Simulation summary

According to hybrid DFT (HSE06), GaAlBP3 in P3m1, trigonal has a computed E_g of 1.7 eV.
According to PET-OMat-S (machine-learned potential), Ga5PAs2Sb2 in Imm2, orthorhombic (remark: without LO-TO splitting) has a highest Γ-point phonon frequency of 330 cm^-1.